First-principles data

BEEF-vdW on rescaled rev-vdW-DF2 geometries run on Al in place of one Ni atom 3.4 Å below the ferromagnetic Ni(100) surface (remark: the same calculation in rev-vdW-DF2 missed its lab check on pure metals) finished: substitution energy (Al taken from solid Al, Ni returned to ferromagnetic solid Ni) = -1.53 eV, segregation energy (from the like site 5.2 Å deep, negative if this site is favored) = 0.04 eV
rev-vdW-DF2 run on Sn in place of one Si atom in the top plane of the Ru/Si-terminated CsCl-type RuSi(110) surface (remark: this method missed its lab check on pure metals) finished: substitution energy (Sn taken from solid α-Sn, Si returned to solid Si) = -0.30 eV, segregation energy (from the like site 4.2 Å deep, negative if this site is favored) = -2.48 eV
rev-vdW-DF2 run on Zn_Rh in the first atomic plane of stepped Rh(211) (remark: this method missed its lab check on pure metals) finished: substitution energy (Zn taken from solid Zn, Rh returned to solid Rh) = -1.40 eV, segregation energy (from the like site 4.5 Å deep, negative if this site is favored) = -1.10 eV
BEEF-vdW on rescaled rev-vdW-DF2 geometries run on substitutional P on one Al site 2.8 Å below the Al-terminated RuAl(100) surface (remark: the same calculation in rev-vdW-DF2 missed its lab check on pure metals) finished: substitution energy (P taken from gaseous PH3 minus 3/2 H2, Al returned to solid Al) = 0.19 eV, segregation energy (from the like site 5.8 Å deep, negative if this site is favored) = 0.38 eV
RPBE on r²SCAN geometries run on amorphous Ni60Nb40 with one Ni atom replaced by Al, averaged over sites (remark: not checked against measurements; a learned potential made the glass; only 2 sites gave a value) finished: substitution energy (against bulk Al and bulk Ni) = -0.17 eV
BEEF-vdW on rescaled rev-vdW-DF2 geometries run on substitutional Ta on the Si site 3.5 Å below the Ni-terminated δ-Ni2Si(100) surface, indices refer to a cell with b < a < c (remark: the same calculation in rev-vdW-DF2 missed its lab check on pure metals; the clean slab may be magnetic; metastable, as a structure with a displaced host atom lies lower) finished: substitution energy (Ta taken from solid Ta, Si returned to solid Si) = 1.67 eV
RPBE on rescaled rev-vdW-DF2 geometries run on substitutional Sb on one Al site 5.4 Å below the Al-terminated Al3Ti(110) surface (remark: the same calculation in rev-vdW-DF2 missed its lab check on pure metals) finished: substitution energy (Sb taken from gaseous SbH3 minus 3/2 H2, Al returned to solid Al) = -0.62 eV
RPBE on rescaled rev-vdW-DF2 geometries run on H in place of one Si atom 0.6 Å below the Si-terminated C54-TiSi2(111) surface, axes a < b < c, H sits at the side of the vacancy, whose formation is included (remark: the same calculation in rev-vdW-DF2 missed its lab check on pure metals; the clean surface is partly reconstructed) finished: substitution energy (H taken from gaseous ½ H2, Si returned to solid Si) = 0.91 eV, segregation energy (from the like site 4.4 Å deep, negative if this site is favored) = -1.00 eV
r²SCAN+rVV10 on rescaled rev-vdW-DF2 geometries run on CoSi(100) slab with one Ga atom substituted at the Co site 3.0 Å below its Co/Si-terminated surface (remark: the same calculation in rev-vdW-DF2 missed its lab check on pure metals; the slab may have a lower magnetic state; the clean slab may be magnetic; metastable, as a structure with a displaced host atom lies lower) finished: substitution energy (Ga taken from gaseous GaH3 minus 3/2 H2, Co returned to ferromagnetic solid Co) = 0.42 eV
RPBE on r²SCAN geometries run on amorphous Ti42Si8N50 with one Ti atom replaced by Na, averaged over sites (remark: not checked against measurements; a learned potential made the glass) finished: substitution energy (against bulk Na and bulk Ti) = 1.89 eV
BEEF-vdW on rescaled rev-vdW-DF2 geometries run on MnP-type RhSi(011) slab with one Al-for-Si substitution 4.2 Å from its Si-terminated surface, indices refer to a cell with b < a < c (remark: the same calculation in rev-vdW-DF2 missed its lab check on pure metals) finished: substitution energy (Al taken from solid Al, Si returned to solid Si) = 0.19 eV
BEEF-vdW on rescaled rev-vdW-DF2 geometries run on substitutional Ni at a site 2.3 Å below the Pd(111) surface (remark: the same calculation in rev-vdW-DF2 missed its lab check on pure metals; magnetic, but relaxed without spin) finished: substitution energy (Ni taken from ferromagnetic solid Ni, Pd returned to solid Pd) = 0.15 eV
RPBE on r²SCAN geometries run on amorphous Ta2N with one Ta atom replaced by Ag, averaged over sites (remark: not checked against measurements; a learned potential made the glass) finished: substitution energy (against bulk Ag and bulk Ta) = 2.41 eV
BEEF-vdW on rescaled rev-vdW-DF2 geometries run on substitutional Ru at a site 4.1 Å below the Cu(111) surface (remark: the same calculation in rev-vdW-DF2 missed its lab check on pure metals) finished: substitution energy (Ru taken from solid Ru, Cu returned to solid Cu) = 0.90 eV
rev-vdW-DF2 run on substitutional Ge at a site 4.7 Å below the Al(111) surface (remark: this method missed its lab check on pure metals) finished: substitution energy (Ge taken from solid Ge, Al returned to solid Al) = 0.40 eV
r²SCAN+rVV10 on rescaled rev-vdW-DF2 geometries run on substitutional N at a site 2.2 Å below the Ta(110) surface, off-site relaxation of N (remark: the same calculation in rev-vdW-DF2 missed its lab check on pure metals; metastable, as a structure with a displaced host atom lies over 1 eV lower) finished: substitution energy (N taken from gaseous NH3 minus 3/2 H2, Ta returned to solid Ta) = 0.71 eV, segregation energy (from the like site 4.6 Å deep, negative if this site is favored) = 0.00 eV